Simulation summary

DFT-HSE06 predicts that the (11-20) TiZnGa surface [P-6m2, hexagonal] (4.2 Å thick) (remark: doubtful: it includes the strain energy of another functional's geometry) has a surface energy per unit area of 1.40 J m-2.
WC gives Ba2CrO3F [P4/nmm, tetragonal] a maximum site-projected spin moment of 2.714 μB.
DFT-PBEsol predicts that gallium at the zinc position (4-fold site) in Ba2Zn3In2 [C2/m, monoclinic] (1/12 substitution) has a mean density of states in a window of roughly ±0.4 eV centred on E_F of 0.716 states/eV per atom.
DFT-r2SCAN predicts that Sc4AsPSe2 [P2/m, monoclinic] has a volume per atom of 20.1 Å³/atom.
DFT-HSE06 predicts that Zn substituting for Al (3-fold site) in Mg3FeAl9Si5 [P-62m] (1 in 18) (remark: doubtful: it includes the strain energy of another functional's geometry) has a ΔE_sub of 0.30 eV.
DFT-r2SCAN gives a neutral oxygen monovacancy in KGeO6I [P312, trigonal] (27-atom host supercell, chemical potentials taken from the elemental phases) an E_f of 1.66 eV.
MACE-MPA-0+D3(BJ) (machine-learned potential) gives tin at the silicon position in orthorhombic MgSiN2 (1/8 substitution) a ΔE_sub of 4.01 eV.
TM predicts that Pd9CuBi2 [P4/mmm, tetragonal] has a mean density of states in a window of roughly ±0.4 eV centred on E_F of 0.665 states/eV per atom.
DFT-r2SCAN predicts that neutral antisite iridium on the germanium sublattice in CaIr2SiGe [P4/nmm, tetragonal] (30-atom supercell) has a mean density of states in a window of roughly ±0.4 eV centred on E_F of 0.387 states/eV per atom.
DFT-PBEsol gives the (010) ordered Hg0.5Zn0.5Se surface [Cm, monoclinic] (6.2 Å thick) an electron affinity of 4.30 eV.
DFT-r2SCAN gives the (010) Sc2AlNbO7 surface [Cm, monoclinic] (13.3 Å thick) a surface energy per unit area of 1.32 J m-2.
WC predicts that the (100) surface of ZnP2 [Pna21] (9.2 Å film) (remark: doubtful: it includes the strain energy of another functional's geometry) has a surface energy per unit area of 0.64 J m-2.
DFT-PBEsol gives the (001) CsI2Br surface [Pnma, orthorhombic] (14.5 Å thick) a surface energy per unit area of 0.10 J m-2.
DFT-PBEsol predicts that the (10-10) TaV2 surface [P63/mmc, hexagonal] (8.7 Å thick) has a surface energy per unit area of 3.02 J m-2.
DFT-r2SCAN gives the (010) Sr2Ni2As2N surface [C2/m, monoclinic] (7.9 Å thick) a work function Φ of 3.75 eV.
r2SCAN0 gives MnBiS2Br [C2/m] (remark: not the ground state) a computed largest spacing between adjacent energy levels near the Fermi level of 3.180 eV, a computed HOMO-LUMO gap of 3.180 eV and a maximum site-projected spin moment of 4.662 μB.
BLYP gives germanium at the indium position in ZnIn2 [Fm-3m, cubic] (1/16 substitution) (remark: doubtful) a mean density of states in a window of roughly ±0.4 eV centred on E_F of 0.337 states/eV per atom.
DFT-PBEsol gives boron at the oxygen position in MgO2 [Pa-3, cubic] (1/32 substitution) a ΔE_sub of 3.48 eV.
DFT-HSE06 gives the (11-20) surface of Ti2VMoC4 [R3m] (6.0 Å film) (remark: doubtful: it includes the strain energy of another functional's geometry) a surface energy per unit area of 3.23 J m-2.
DFT-HSE06 gives RbLiH2Cl4 [I222] a computed band gap of 6.62 eV.
DFT-HSE06 predicts that cobalt at the arsenic position in Cu3AsS4 [Pmn21, orthorhombic] (1/4 substitution) has a computed largest spacing between adjacent energy levels near the Fermi level of 0.700 eV and a computed HOMO-LUMO gap of 0.700 eV. Measurements on undoped Cu3AsS4 (enargite, Pmn21) find a band gap of 1.28 eV.
PBEsol+DMFT predicts that La3RhAl3Sn2 [P-62m] has a max. long-lived d moment (PM state) of 0.032 μB, a largest unscreened (instantaneous) d-shell local moment of 1.206 μB and a quasiparticle mass enhancement 1/Z of 1.014.
DFT-PBEsol predicts that CdNiF4 [Cmmm, orthorhombic] has a bulk modulus of 103 GPa.
PBEsol+DMFT gives a neutral boron interstitial defect in Sc2CrPt9 [P4/mmm, tetragonal] (24-atom supercell) a max. long-lived d moment (PM state) of 4.022 μB and a largest unscreened (instantaneous) d-shell local moment of 4.162 μB.
DFT-HSE06 predicts that the (001) LiPoO2Br surface [P21/m, monoclinic] (21.5 Å thick) has a ⟨d_NN⟩ of 2.138 Å, a slab thickness between the outermost nuclei of 20.25 Å and a closest atom–atom distance of 1.889 Å.
HSEsol gives the (11-20) NiCu3Al3 surface [R3m, rhombohedral] (4.0 Å thick) a work function Φ of 4.49 eV.
SCAN+rVV10 gives a neutral phosphorus monovacancy (site 4 of 7) in Al6BP7 [R3m, rhombohedral] (56-atom supercell) a maximum site-projected spin moment of 0.070 μB.
DFT-r2SCAN predicts that the (10-10) surface of AlGeO3 [P-31m] (12.6 Å film) has a valence band maximum below the vacuum level of 6.87 eV.
DFT-PBEsol predicts that neutral antisite cobalt on the titanium sublattice in TiTaIr2Co4 [Pmm2, orthorhombic] (32-atom supercell) has a mean density of states in a window of roughly ±0.4 eV centred on E_F of 1.105 states/eV per atom, a spin polarization near the Fermi level of -3.89 %, a total spin magnetic moment of the cell of 5.425 μB and a maximum site-projected spin moment of 1.760 μB.
v2-sregTM gives the (001) Au2Al surface [I41/amd, tetragonal] (22.8 Å thick) a mean density of states in a window of roughly ±0.2 eV centred on E_F of 0.307 states/eV per atom.
HSE03 predicts that Rb4OBr2 [I4/mmm, tetragonal] has a computed band gap of 1.50 eV.
DFT-PBEsol gives a neutral Sb vacancy in Zr3Ni4Sb2As2 [Fmm2] (33-atom cell) (remark: doubtful: it relaxed to a cell whose proportions differ from the given one's by over 8%) a computed HOMO-LUMO gap of 0.000 eV.